Computed values

TlAuO2 (R-3m), (11-23) surface
functional: DFT (r2SCAN)
surface energy per unit area: 0.71 J/m^2

Ag2HgGeSe3S (Pmn2_1), (120)-oriented surface
functional: r²SCAN+rVV10
remark: perhaps lowered by a distortion
surface energy per unit area: 0.28 J/m^2

Ni3B (Pnma), (121) surface, no spin
functional: r²SCAN+rVV10
surface energy per unit area: 2.97 J/m^2

LuRu3B2 (P6/mmm), (11-21)-oriented surface
functional: DFT (r2SCAN)
surface energy per unit area: 2.32 J/m^2